Calculated properties

amorphous phase of Ti₅₄Al₃₆C₁₀, melted and then quenched / DFT (PBEsol) (remark: some light atoms bonded to each other; a learned potential made the glass) / density (ρ): 3.97 g/cm^3
cubic indium sesquioxide, pair made of Ti substituting for In and N substituting for O (Ti(In)–N(O)), charge +1, spin 1/2, on the In site with 6 O at a mean 2.19 Å, about C1 symmetry, nucleus: Ti with 5 O at 1.90 to 2.19 Å and 1 N at 2.02 Å, part of the defect, 2.02 Å from the atom with the most spin / HSE06 hybrid DFT (remark: transition-metal guests' couplings missed their lab check; this charge is never the stable one) / ⁴⁷Ti principal hyperfine coupling constant (smallest in magnitude): 5.01 MHz / intermediate-magnitude principal value of the ⁴⁷Ti hyperfine tensor: 5.16 MHz / ⁴⁷Ti principal hyperfine coupling constant (largest in magnitude): 5.47 MHz / core contribution to A_iso(⁴⁷Ti): -1.82 MHz
O-decorated V_N near the interface between HfO₂ and GaN(0001), 1.5 Å deep in GaN, interface 1, Ga-face (0001) GaN/HfO₂ / r2SCAN meta-GGA (remark: one site in one model; not checked against measurements) / dissociation energy for release of a free O atom, defect charge q = 0 in both initial and final states: 7.61 eV
trigonal yttrium oxide fluoride, P substituting for O (P(O)) / DD-RSH-CAM / P–O nearest-neighbour bond length for charge +7: 1.51 Å / phosphorus displacement from the lattice site in the +7 charge state: 2.45 Å / phosphorus displacement from the lattice site in the +5 charge state: 2.38 Å
c-elemental silicon, pair made of Mn at an interstitial site and a Ga substitutional (Mnᵢ–Ga(Si)), charge state 0, S = 2, approximately Cs symmetry / HSE06 hybrid DFT / total spin population on the Ga atoms: 0.04 electrons / total spin population on the Mn atoms: 3.89 electrons / total spin population on the Si atoms: 0.07 electrons
V2N (P-31m), Ag migration by the vacancy mechanism, on V's site, paired with a vacancy of V / PBEsol on r²SCAN geometries (remark: not checked against measurements) / solute–vacancy binding energy (positive = attractive): 0.53 eV
N diffusing through the bulk of bcc W / DFT (PBEsol) (remark: the same calculation in r2SCAN missed its lab check) / hopping barrier of interstitial N: 0.76 eV
product complex of the gas-phase protolysis Al(N(CH₃)₂)3 + PH₃ → Al(N(CH₃)₂)2(PH₂) + HN(CH₃)₂, singlet state / PW6B95-D3(BJ)//ωB97X-D3(BJ) (remark: not checked against measurements) / enthalpy at 298 K with respect to the infinitely separated reactants: -70.3 kJ/mol
adsorbate-free Co (0001) facet, Cl atom (bonded to 3 Co of the surface) of the adsorbed product of the step SiCl4 → SiCl3* + Cl*, at a coverage of 1.19/nm² / r²SCAN ΔSCF on r²SCAN+rVV10 geometries (remark: its lab check passed, but had no case like this; the product may have lower forms) / Cl 2p3/2 BE (vs. E_F, one-point calibration to experiment): 198.60 eV
P substituting for Al at the Σ5 (210)[001] symmetric tilt grain boundary in CsCl-type NiAl, 1.36 solute atoms per nm² / r2SCAN meta-GGA (remark: not checked against measurements) / segregation energy relative to the equivalent site in bulk NiAl (negative if bound), most stable site: -1.06 eV
bare m-HfO₂(1̄11) surface, W atom (in F5W; bonded to 5 F, and to 2 O of the surface) of the adsorbed product of the step WF6 → WF5* + F*, at a coverage of 0.76/nm² / r²SCAN ΔSCF on r²SCAN+rVV10 geometries (remark: its lab check passed, but had no case like this; its calibration, in a metal, may not carry over; the product may have lower forms; less sure, as electrons probably drifted into a level that the hole pulls down; functionals disagree widely; less sure for a transition metal in a compound) / W 4f7/2 core-level binding energy (CLBE, from the surface's pre-adsorption vacuum level, aligned to one measured peak): 42.44 eV
reaction HfCpCl3* → HfCpCl2* + Cl* on Si-terminated HfSi(210) (axes b < c < a) / RPBE//rev-vdW-DF2 / activation energy from the adsorbed reactant: 0.53 eV / saddle-point energy with respect to the gaseous reactant: 0.06 eV
outward migration of atomic sulfur at the silicon-terminated (011) surface of IrSi, axes b < a < c, 1.3 S atoms/nm², from its most stable site 2.15 to 4.3 Å deep to that up to 2.15 Å deep / RPBE on rescaled rev-vdW-DF2 geometries (remark: not checked against measurements; a whole plane shifted sideways, so it may depend on the slab's size) / energy barrier for the entire pathway, neglecting zero-point vibrational energy: 1.41 eV
Ga₂O₃ in the amorphous phase, O atom (bonded to 3 Ga; 2.86 Å from the defect) at an O vacancy (charge 0; the missing O was bonded to 3 Ga; nearest metals Ga at 1.7 Å, Ga at 1.7 Å, Ga at 2.1 Å, Ga at 3.1 Å and Ga at 3.2 Å) / LAK on r²SCAN geometries (remark: such values missed their lab check; a learned potential made the glass) / ¹⁷O NMR quadrupolar coupling parameter C_Q: 5.36 MHz
gaseous CoCl2(PMe3), name: dichloro(trimethylphosphine)cobalt / G0W0@ωB97X-D3(BJ)//ωB97X-D3(BJ) (remark: not checked against measurements) / binding energy of the occupied level numbered 19 from the HOMO, degenerate sets counted once: 13.0 eV / binding energy of the occupied level numbered 20 from the HOMO, degenerate sets counted once: 13.7 eV / binding energy of the occupied level numbered 21 from the HOMO, degenerate sets counted once: 13.8 eV / binding energy of the occupied level numbered 22 from the HOMO, degenerate sets counted once: 14.3 eV / binding energy of the occupied level numbered 23 from the HOMO, degenerate sets counted once: 14.4 eV / binding energy of the occupied level numbered 24 from the HOMO, degenerate sets counted once: 14.7 eV
GaAs (gallium(III) arsenide) (F4̄3m, #216), Be_Ga at the Ga core of the Lomer edge dislocation, Burgers vector 1/2⟨110⟩, line along ⟨110⟩, glide plane (001), core structure: 5/7 ring, one defect per 16.0 Å of line / HSE06 on r²SCAN geometries (remark: not checked against measurements; includes the potential of a charged line, which depends on the cell; the crystal between the cell's cores is strongly sheared) / Fermi level above the bulk VBM at which the defect at the core changes between charge states +1 and -1: 0.55 eV
LaAlO₃ glass, reaction Al-O + H2 → Al-H + H-O of one molecule with one Al-O bond, at one 1.76 Å bond picked for a low transition state, with the attacked Al bonded to 4 O, and the leaving O to 1 Al and 3 La at angles of 84°, 123° and 131° to the bond, at the transition state / r²SCAN+rVV10 (remark: a learned potential made the glass; other bonds change too; the attacked bond doesn't fully break; a higher saddle may lie on the way) / Bader charge on the attacked Al atom: 2.48 e / QTAIM charge of the leaving O atom: -1.44 e / atoms-in-molecules (AIM) net charge of the molecule's attacking hydrogen: -0.52 e / transferred-H Bader charge: 0.40 e
bixbyite lanthanum(III) oxide, Ag at an interstitial site (Agᵢ) / r2SCAN meta-GGA (remark: this charge state isn't settled) / Bader charge of the Ag atom in charge state +3: 0.99 e / Bader charge of the Ag atom in charge state -2: -0.72 e
amorphous oxide of Ga and Zn in the atomic ratio 2:1, O atom (neighbours Ga at 1.89 Å (which has 4 O), Ga at 1.92 Å (4 O), Ga at 1.94 Å (4 O); 2.19 Å from the defect) at an O vacancy (charge +2; the missing O was bonded to 3 Ga; nearest metals Ga at 1.7 Å, Ga at 1.9 Å, Ga at 2.5 Å, Ga at 3.3 Å and Zn at 3.3 Å) / LAK on r²SCAN geometries (remark: such values missed their lab check; a learned potential made the glass; includes a lasting rearrangement of the glass) / ¹⁷O NMR quadrupolar coupling parameter C_Q: 5.84 MHz / EFG asymmetry parameter η: 0.38
shorted MIM capacitor with a wurtzite GaN(0001) layer and SrVO₃(001) electrodes (VO₂ termination), 8 cation planes thick, cubic perovskite SrVO3 strained to fit the film, abrupt single-domain model, planes counted from the interface that the polarization points away from / r²SCAN+rVV10 (remark: not checked against measurements; an electrode reconstructed) / mean net Bader charge on the cations of cation layer 1: 1.61 e / mean net Bader charge on the cations of cation layer 2: 1.62 e / mean net Bader charge on the cations of cation layer 3: 1.62 e / mean net Bader charge on the cations of cation layer 4: 1.62 e / mean net Bader charge on the cations of cation layer 5: 1.62 e / mean net Bader charge on the cations of cation layer 6: 1.62 e
β-ZrF4(100), ligand transfer F* + CH3COCl → Cl* + CH3COF, which hands Cl to a top Zr atom (originally bonded to 6 F), 1.54 nm² cell / RPBE//r²SCAN+rVV10 (remark: not checked against measurements) / E_ads of the reactant prior to reaction (more negative = stronger binding): 0.02 eV / net reaction energy including product desorption, relative to the separated reactants: 0.27 eV / reaction energy to the adsorbed products, referenced to the separated reactants, excluding desorption: 0.72 eV / E_des(product): -0.45 eV
arsenic-doped 2H-MoTe₂ (P63/mmc) at a doping level of 4.1×10²⁰ atoms/cm³ (1.56% Te-site substitution), bulk layered material, ordered neutral dopants, lattice constants fixed at pristine r2SCAN+rVV10 values, SOC neglected / r²SCAN on r²SCAN+rVV10 geometries (remark: the same calculation in HSE06 missed its lab check) / hole optical effective mass along c from the rigid bands of the pristine host at equal carrier density: 2.65 m_0 / m*_opt ⊥ c (rigid-band model of the undoped host at the same hole density): 1.06 m_0
MgO (magnesia) (Fm3̄m, #225), Pt substituting for Mg (Pt(Mg)), charge -1, spin 1/2, about D4h symmetry, nucleus: Mg with 6 O at 1.89 to 2.14 Å, 4.34 Å from the atom with the most spin, mean of 2 alike / HSE06 hybrid DFT / ²⁵Mg nuclear quadrupole coupling constant: -15.3 MHz / EFG asymmetry parameter η: 0.00 / atomic spin population (Voronoi partitioning): -0.001 electrons
amorphous InGaZnO_x (In/Ga/Zn molar ratio 2/1/3), O atom (bonded to 1 In and 3 Zn; 2.75 Å from the defect) at an O vacancy holding one H (charge -1; as H on metal; the missing O was bonded to 3 In and 1 Zn; nearest metals In at 2.0 Å, In at 2.1 Å, Zn at 2.4 Å, Zn at 3.2 Å and Zn at 3.2 Å) / r2SCAN meta-GGA (remark: not checked against measurements; a learned potential made the glass; it may ionize in a larger cell; metals trap two of the electrons, and in HSE06 such forms are almost never as stable as charge +1; includes a lasting rearrangement of the glass; without the cell's charged background, about 0.2 eV higher per unit of positive charge; with the core hole its sign may differ) / O 1s XPS binding energy shift (initial-state approximation) referenced to the mean of all O sites in the defect-free film: 0.10 eV / initial-state O 1s core-level shift (CLS) from the same atom's binding energy in the pristine structure: -0.05 eV
reaction Al(CH3)2Cl* → Al(CH3)Cl* + CH3* on Al-terminated RuAl(100) precovered with 2.5 Me-amd per nm², 1.61 nm² cell, Me-amd: N,N'-dimethylacetamidinate / harmonic transition-state theory on RPBE//rev-vdW-DF2 (remark: the layer rearranges into a higher form than its reference, and a lower one may exist; may be too fast, as any rise to the separated fragments isn't counted; the reactant is unbound in this method, so this means little) / 200 °C forward rate constant, log10(k/s⁻¹): 5.0 / 300 °C forward rate constant, log10(k/s⁻¹): 6.4 / 400 °C forward rate constant, log10(k/s⁻¹): 7.4
the aqueous cleavage of the Si-O bond of Si(OH)F2-OSiH3 (a cluster model of SiO2) by acid hydrolysis with H3O⁺, no further explicit waters, etchant at 1 mol/L, associative path / ωB97M-V/C-PCM//B3LYP-D4 (remark: this method missed its lab check; with so few waters the barrier may be far off) / largest free energy barrier at 25 °C measured from the reactants or any preceding minimum: 81.3 kJ/mol / log10(k_Eyring/s⁻¹) per bond at 25 °C with 1 mol/L etchant: -1.4
β-Si₃N₄(0001) with NH₂ and NH coverages of 6.0 and 6.0 nm⁻², etch step (*N)2(*NH)Si(OCH3) + HCl(g) → (*N)2(*NH)SiCl + CH3OH(g) (HCl replacing OCH3), 1.50 nm² surface cell / HSE06-D3(BJ)//r²SCAN+rVV10 (remark: r2SCAN+rVV10 missed its lab check on barriers; a higher saddle may lie on the way; a proton is already shared or passed in the adsorbed state; the saddle may be that of another motion) / E(TS) − E(adsorbed reactants): 2.41 eV
decomposition of surface-bound Mo(PF₃) to Mo* and PF₃* on Si-terminated Mo₅Si₃ (110) / harmonic transition-state theory on optB88-vdW//rev-vdW-DF2 (remark: the same calculation in rev-vdW-DF2 missed its lab check on barriers) / common logarithm of the rate constant of the back reaction in s⁻¹ per site, at 300 °C and unit coverages: 5.6
Ge dangling bond (backed by three Si) with added Cl near the interface of SiO2 on relaxed Si0.75Ge0.25(001), 0.6 angstroms inside the Si₀.₇₅Ge₀.₂₅ from interface 2 / HSE06 hybrid DFT (remark: one site in one model; the site was built around H, so may be tight; a lower structure may be missing; not checked against measurements) / passivation energy referenced to molecular Cl₂ (negative = exothermic, E_F at mid-gap of Si₀.₇₅Ge₀.₂₅): -1.59 eV / reaction energy for defect + HCl → passivated defect + 1/2 H₂ (negative if exothermic), Fermi level at midgap of Si₀.₇₅Ge₀.₂₅: -0.61 eV
amorphous oxide of In and Ga in the atomic ratio 3:1, In atom (bonded to 5 O; 3.86 Å from the defect) at an O vacancy (charge 0; the missing O was bonded to 2 In and 2 Ga; nearest metals Ga at 1.5 Å, Ga at 1.7 Å, In at 2.5 Å, In at 2.7 Å and In at 3.6 Å) / r2SCAN meta-GGA (remark: not checked against measurements; a learned potential made the glass; with the core hole its sign may differ) / In 1s XPS binding energy shift (initial-state approximation) referenced to the mean of all In sites in the defect-free film: 0.14 eV / initial-state In 1s core-level shift (CLS) from the same atom's binding energy in the pristine structure: -0.12 eV
anatase TiO₂ (I41/amd) with W at 6.25% of the Ti positions and a dopant density of 1.8 × 10²¹ /cm³, periodic neutral impurities, r2SCAN lattice of the undoped host, spin-orbit coupling neglected / LAK on r²SCAN geometries (remark: not checked against measurements) / ΔE_VBM (doped minus undoped, host cores aligned): -0.165 eV / fraction of spectral weight preserved at the valence band edge: 98 % / W character of the VBM: 0.2 % / exchange splitting of the valence band maximum (minority minus majority spin): 0.001 eV
amorphous oxide of In and Ga in the atomic ratio 2:1, O atom (bonded to 3 In and 1 Ga at 1.92 to 2.39 Å), no defects, quench #5 / r2SCAN meta-GGA (remark: such values missed their lab check; a learned potential made the glass) / ¹⁷O NMR quadrupolar coupling parameter C_Q: 2.58 MHz / EFG asymmetry parameter η: 0.47